crystal, case, method, remark, formation energy ΔEf with respect to gaseous H2O and H2 [eV]
atomic O adsorbed on Ir(211) precovered with 1.6 (MeCp) per nm², supercell area of 1.82 nm², rev-vdW-DF2, this method missed its lab check on clean surfaces, -0.22